LDA (VWN) gives cubic perovskite BaMoO$_{3}$ (under biaxial strain of +3.6% in the (001) plane, other dimensions fixed) a density of states N(E) averaged over approximately E$_{F}$ ± 0.2 eV of 0.432 states/eV per atom.

WC predicts that TaRh$_{2}$Zn (I4/mmm) has a density of states N(E) averaged over approximately E$_{F}$ ± 0.2 eV of 0.317 states/eV per atom and a Fermi-surface average of v$_{F}$ of 6.302 10⁵ m/s.

r2SCAN predicts that AuSn$_{2}$In (I$\bar{4}$m2) (with the lattice vectors of AuAg$_{2}$In) has a density of states N(E) averaged over approximately E$_{F}$ ± 0.2 eV of 0.329 states/eV per atom, an orientationally averaged unscreened plasma frequency of 9.810 eV, a bare in-plane plasma frequency ω$_{p}$,ab of 9.699 eV, an unscreened plasma frequency along c of 10.03 eV, a (ρλ)_avg over directions of 7.621 10⁻¹⁶ Ω m² and a (ρλ)_ab of 7.776 10⁻¹⁶ Ω m².

LDA predicts that Y$_{2}$AgCu$_{3}$ (P4mm) has a density of states N(E) averaged over approximately E$_{F}$ ± 0.2 eV of 0.436 states/eV per atom.

HISS predicts that Sr$_{2}$CaZn (P4mm) has a density of states N(E) averaged over approximately E$_{F}$ ± 0.2 eV of 0.990 states/eV per atom and a Fermi-surface average of v$_{F}$ of 2.786 10⁵ m/s.

r2SCAN predicts that hexagonal MoP has a density of states N(E) averaged over approximately E$_{F}$ ± 0.2 eV of 0.376 states/eV per atom, a Fermi-surface average of v$_{F}$ of 6.357 10⁵ m/s, an orientationally averaged unscreened plasma frequency of 5.497 eV, a bare in-plane plasma frequency ω$_{p}$,ab of 5.195 eV, an unscreened plasma frequency along c of 6.055 eV and a (ρλ)_avg over directions of 11.44 10⁻¹⁶ Ω m².

MS2 gives SrHgIn$_{2}$Ge (I4mm) (remark: doubtful) a density of states N(E) averaged over approximately E$_{F}$ ± 0.2 eV of 0.319 states/eV per atom.

r2SCAN+D3(BJ)-ATM gives V2ZnN (R-3m) (on the lattice of Ti2ZnN) a density of states N(E) averaged over approximately E$_{F}$ ± 0.2 eV of 0.634 states/eV per atom and a Fermi-surface average of v$_{F}$ of 2.993 10⁵ m/s.

LDA gives RuCoNiAl3 (P4mm) (+2% biaxial strain in the (001) plane) a density of states N(E) averaged over approximately E$_{F}$ ± 0.2 eV of 0.414 states/eV per atom, an E$_{strained}$ − E$_{unstrained}$ of 10.28 meV per atom and an average in-plane stress (tensile positive) of 6.814 GPa.

LDA gives TaWTiRu (F$\bar{4}$3m) (with the lattice vectors of TaWMoRu) a density of states N(E) averaged over approximately E$_{F}$ ± 0.2 eV of 0.537 states/eV per atom and a Fermi-surface average of v$_{F}$ of 4.794 10⁵ m/s.

HISS predicts that CaYIr$_{2}$Ga (Imm2) (+3% shear deformation between [001] and [100]) has a density of states N(E) averaged over approximately E$_{F}$ ± 0.2 eV of 0.390 states/eV per atom, an E$_{strained}$ − E$_{unstrained}$ of 2.638 meV per atom and a shearing stress of 1.403 GPa.

r2SCAN predicts that BaAgZn$_{2}$ (R3m) has a density of states N(E) averaged over approximately E$_{F}$ ± 0.2 eV of 0.548 states/eV per atom, a Fermi-surface average of v$_{F}$ of 5.742 10⁵ m/s, an orientationally averaged unscreened plasma frequency of 5.033 eV, a bare in-plane plasma frequency ω$_{p}$,ab of 5.886 eV, an unscreened plasma frequency along c of 2.588 eV and a (ρλ)_avg over directions of 15.43 10⁻¹⁶ Ω m².

MS-B86bl gives BaPd$_{2}$Pt$_{2}$Ag (Imm2) a density of states N(E) averaged over approximately E$_{F}$ ± 0.2 eV of 0.558 states/eV per atom.

PBEsol gives CsKO2Cl (Cm) a density of states N(E) averaged over approximately E$_{F}$ ± 0.2 eV of 1.759 states/eV per atom, a VRH shear modulus G of 6.74 GPa, an isotropic Young's modulus in the Voigt–Reuss–Hill (VRH) scheme of 17.94 GPa, a VRH Poisson's ratio of 0.332, a longitudinal wave speed c$_{L}$ in a polycrystal of 2.985 km s⁻¹ and a transverse acoustic velocity v$_{T}$ in polycrystalline form of 1.498 km s⁻¹.

PBEsol gives Ta$_{2}$Nb$_{2}$VN$_{5}$ (P3m1) a density of states N(E) averaged over approximately E$_{F}$ ± 0.2 eV of 0.109 states/eV per atom, a VRH shear modulus G of 240.8 GPa, an isotropic Young's modulus in the Voigt–Reuss–Hill (VRH) scheme of 586.6 GPa, a c$_{11}$ of 630.7 GPa, a c$_{12}$ of 211.5 GPa and a c$_{13}$ of 151.4 GPa.

LDA gives YGa$_{3}$ (Pm$\bar{3}$m) a density of states N(E) averaged over approximately E$_{F}$ ± 0.2 eV of 0.396 states/eV per atom and a Fermi-surface average of v$_{F}$ of 7.574 10⁵ m/s.

HISS predicts that RuMoCN (Amm2) has a density of states N(E) averaged over approximately E$_{F}$ ± 0.2 eV of 0.273 states/eV per atom.

LAK predicts that PdAuAg (I4mm) has a density of states N(E) averaged over approximately E$_{F}$ ± 0.2 eV of 0.356 states/eV per atom and a Fermi-surface average of v$_{F}$ of 7.848 10⁵ m/s.

PBEsol predicts that WAlO$_{4}$ (Cmmm) (+2% biaxial strain parallel to (001)) has a density of states N(E) averaged over approximately E$_{F}$ ± 0.2 eV of 0.227 states/eV per atom, an E$_{strained}$ − E$_{unstrained}$ of 12.29 meV per atom and an average in-plane stress (tensile positive) of 9.659 GPa.

WC predicts that Ca3MgN (Pm-3m) (on the lattice of Sr3MgN) has a density of states N(E) averaged over approximately E$_{F}$ ± 0.2 eV of 0.725 states/eV per atom.

SCAN+rVV10 gives WMo2Pt (P42/mmc) (on the lattice of TiMo2Pt) a density of states N(E) averaged over approximately E$_{F}$ ± 0.2 eV of 0.937 states/eV per atom.

optB86b-vdW gives ZrRhPtAu (Pmmm) a density of states N(E) averaged over approximately E$_{F}$ ± 0.2 eV of 0.130 states/eV per atom.

LDA gives Ti$_{6}$Al$_{2}$P (P$\bar{6}$2m) a density of states N(E) averaged over approximately E$_{F}$ ± 0.2 eV of 0.849 states/eV per atom.

HSE06 gives WCoPt (Imm2) (uniaxially strained by +2% along [010]) a density of states N(E) averaged over approximately E$_{F}$ ± 0.2 eV of 0.456 states/eV per atom, a Fermi-surface average of v$_{F}$ of 6.728 10⁵ m/s, an E$_{strained}$ − E$_{unstrained}$ of 4.208 meV per atom and a longitudinal stress in uniaxial tension (+) or compression (−) of 5.057 GPa.